At the the Bethe-Salpeter equation (on r²SCAN's bands) level, rhombohedral SbPI6 (R3, rhombohedral) (gap: HSE06) shows a binding energy of the lowest singlet exciton by the Bethe-Salpeter equation of 0.382 eV, a height of the first bright exciton above the lowest singlet of 28 meV, a separation of the lowest singlet from the first that isn't dark of 0.000 meV, a total oscillator strength of the first bright exciton of 0.89 per nm³, a best-polarised oscillator strength of the first bright exciton of 1.3 per nm³ and a height of the lowest singlet exciton above the lowest triplet of 402.1 meV.

According to the Bethe-Salpeter equation (on r²SCAN's bands), monoclinic Cu2ZrCl6 (C2, monoclinic) has a binding energy of the lowest singlet exciton by the Bethe-Salpeter equation of 0.532 eV and a height of the lowest singlet exciton above the lowest triplet of 41.4 meV.

According to the Bethe-Salpeter equation (on r²SCAN's bands), N-phase sodium niobate has a binding energy of the lowest singlet exciton by the Bethe-Salpeter equation of 0.661 eV and a height of the lowest singlet exciton above the lowest triplet of 154.8 meV.

According to the Bethe-Salpeter equation (on r²SCAN's bands), monoclinic Ga2SnGeO2(BO3)2 (P21/m, monoclinic) (gap: G0W0) has a binding energy of the lowest singlet exciton by the Bethe-Salpeter equation of 0.831 eV, a height of the first bright exciton above the lowest singlet of 0.000 meV, a separation of the lowest singlet from the first that isn't dark of 0.000 meV, a total oscillator strength of the first bright exciton of 2.23 per nm³, a best-polarised oscillator strength of the first bright exciton of 6.7 per nm³ and a height of the lowest singlet exciton above the lowest triplet of 568.2 meV.

According to the Bethe-Salpeter equation (on r²SCAN's bands), rhombohedral CsCl3 (R-3m, rhombohedral) has a binding energy of the lowest singlet exciton by the Bethe-Salpeter equation of 2.547 eV, a height of the first bright exciton above the lowest singlet of 1729 meV, a separation of the lowest singlet from the first that isn't dark of 1684 meV and a height of the lowest singlet exciton above the lowest triplet of 632.0 meV.

According to the Bethe-Salpeter equation (on r²SCAN's bands), SbF3 (Pnma) has a binding energy of the lowest singlet exciton by the Bethe-Salpeter equation of 1.493 eV, a height of the first bright exciton above the lowest singlet of 175 meV, a total oscillator strength of the first bright exciton of 8.51 per nm³, a best-polarised oscillator strength of the first bright exciton of 25.5 per nm³ and a height of the lowest singlet exciton above the lowest triplet of 1138.3 meV.

According to the Bethe-Salpeter equation (on r²SCAN's bands), cubic sodium tetrathiovanadate (Na3VS4) (P-43n, cubic) (gap: G0W0) has a binding energy of the lowest singlet exciton by the Bethe-Salpeter equation of 0.855 eV and a height of the lowest singlet exciton above the lowest triplet of 199.4 meV.

According to the Bethe-Salpeter equation (on r²SCAN's bands), tetragonal Na2Li4S3 (I4/mmm, tetragonal) has a binding energy of the lowest singlet exciton by the Bethe-Salpeter equation of 0.516 eV, a height of the first bright exciton above the lowest singlet of 0.000 meV, a total oscillator strength of the first bright exciton of 1.37 per nm³ and a height of the lowest singlet exciton above the lowest triplet of 70.2 meV.

According to the Bethe-Salpeter equation (on r²SCAN's bands), tetragonal silicon disulfide has a binding energy of the lowest singlet exciton by the Bethe-Salpeter equation of 0.191 eV and a height of the lowest singlet exciton above the lowest triplet of 34.5 meV.

According to the Bethe-Salpeter equation (on r²SCAN's bands), hexagonal RbScO2 (P63/mmc, hexagonal) (gap: G0W0) has a binding energy of the lowest singlet exciton by the Bethe-Salpeter equation of 0.749 eV, a height of the first bright exciton above the lowest singlet of 50 meV, a separation of the lowest singlet from the first that isn't dark of 50 meV, a total oscillator strength of the first bright exciton of 1.41 per nm³, a best-polarised oscillator strength of the first bright exciton of 2.1 per nm³ and a height of the lowest singlet exciton above the lowest triplet of 169.5 meV.

According to the Bethe-Salpeter equation (on r²SCAN's bands), Cs2Zr3O7 (P-421m) (gap: G0W0) has a binding energy of the lowest singlet exciton by the Bethe-Salpeter equation of 0.882 eV, a height of the first bright exciton above the lowest singlet of 0.000 meV, a separation of the lowest singlet from the first that isn't dark of 0.000 meV, a total oscillator strength of the first bright exciton of 0.61 per nm³ and a best-polarised oscillator strength of the first bright exciton of 0.9 per nm³.

At the the Bethe-Salpeter equation (on r²SCAN's bands) level, monoclinic Rb2Be2O3 (C2/c, monoclinic) (gap: G0W0) shows a binding energy of the lowest singlet exciton by the Bethe-Salpeter equation of 1.072 eV, a height of the first bright exciton above the lowest singlet of 315 meV, a separation of the lowest singlet from the first that isn't dark of 315 meV, a total oscillator strength of the first bright exciton of 0.40 per nm³, a best-polarised oscillator strength of the first bright exciton of 1.2 per nm³ and a height of the lowest singlet exciton above the lowest triplet of 78.4 meV.